DFT results

thallium(I) hydroxide in P21 was studied in r2SCAN+rVV10 shifted to the HSE06 gap, where its calculated optical absorption onset relative to E_g equals 1.15 eV, its direct optical absorption onset E_onset at 10 μm⁻¹ equals 3.02 eV, its direct optical absorption coefficient α at λ = 589 nm equals 0.00 per μm and its ideal solar cell efficiency for a 0.5 μm thick absorber with direct absorption only equals 2.6 %. Within r2SCAN + SOC, ThBrF3 in Pnma is found to have a VB spin splitting of 0.00 meV, a spin-splitting parameter α of the valence band of 0.00 eV Å, a conduction-electron spin splitting of 0.00 meV and a CB spin-splitting coefficient α of 0.00 eV Å. Ca2Pd3Zn in R-3m was studied in r²SCAN, where its 3d-projected local density of states at the Fermi level per eV per calcium atom equals 0.22, its 4d-projected local density of states at the Fermi level per eV per palladium atom equals 0.11 and its 3d-projected local density of states at the Fermi level per eV per zinc atom equals 0.008. Within r2SCAN + SOC, Ba4Ga2O7 in P21/c is found to have a VB spin splitting of 0.00 meV, a spin-splitting parameter α of the valence band of 0.00 eV Å, a conduction-electron spin splitting of 0.00 meV and a CB spin-splitting coefficient α of 0.00 eV Å.